YZnGa5 (P4/mmm), neutral Y interstitial (Y_i), simulation box of 28 atoms / DFT (LDA) / N(E) within ~0.4 eV of EF 0.343 states/eV per atom
HfZr3NbN5 (I4mm) / DFT (r2SCAN) / N(E) within ~0.4 eV of EF 0.344 states/eV per atom
TiCrC2 (P6_3/mmc), Si-for-C substitution (SiC), sublattice concentration 1/16 / DFT (r2SCAN) / N(E) within ~0.4 eV of EF 0.332 states/eV per atom
Ti3SiO (Cmcm), Br-for-O substitution (BrO), sublattice concentration 1/6 / hybrid DFT (HSE06) / N(E) within ~0.4 eV of EF 0.330 states/eV per atom
CuCoCr4S8 (F-43m), neutral S vacancy (next to 3 Cr and 1 Cu), 28-atom cell / DFT (r2SCAN) / N(E) within ~0.4 eV of EF 0.222 states/eV per atom / spin polarisation near the Fermi level 69.14 % / net μ_spin per cell 30 μ_B / highest spin magnetic moment among all atomic sites 3.041 μ_B
GaB3N2P2 (Cm) / HSEsol / N(E) within ~0.4 eV of EF 0.094 states/eV per atom
TaNbMo2As8 (Pm) / hybrid DFT (HSE06) / N(E) within ~0.4 eV of EF 0.230 states/eV per atom / enthalpy of mixing ΔH_mix from the P2/m end members NbMoAs4 and TaMoAs4 0.089 meV atom⁻¹
La2ZnN2 (I4/mmm), O-for-N substitution (ON), sublattice concentration 1/10 / DFT (PBEsol) (remark: doubtful: the cells may differ in a second way, such as a distortion that only some of them made, so their differences needn't come from the stated change) / N(E) within ~0.4 eV of EF 0.306 states/eV per atom